PW91 run on Fe2Co3Au3 [Pmmm] (remark: doubtful: it includes the strain energy of another functional's geometry) finished: formation energy = 0.17 eV per atom
PET-OMat-S (machine-learned potential) run on Cd5S3Se2 [R3m] finished: formation energy = -0.63 eV per atom